Calculations on a Cu(Zn) center (3-fold site) in monoclinic PdSr2Zn5 in P21/m, monoclinic (site fraction 1/20) with DFT-PBEsol yield a DOS near EF (about ±0.4 eV) of 0.471 states/eV per atom.

With DFT-HSE06, we obtain for a V(O)^× center (site 2 of 8) in monoclinic CaLa3O12Ti4 in Pm, monoclinic (40-atom supercell) a DOS near EF (about ±0.4 eV) of 0.310 states/eV per atom.